Computed values

## Ru_3 cluster on monolayer WSe2, unreacted with the surface
rev-vdW-DF2 results
remark: the same calculation in r2SCAN+rVV10 missed its lab check; the flat form isn't level
energy of the heaped or upright form less the flat-lying form: -0.47 eV

## 5-atom In cluster on a free-standing MoS2 monolayer with 1/16 of the top-layer S atoms removed, unreacted with the surface
rev-vdW-DF2 results
remark: the same calculation in r2SCAN+rVV10 missed its lab check; the flat form isn't level
energy of the heaped or upright form less the flat-lying form: 0.04 eV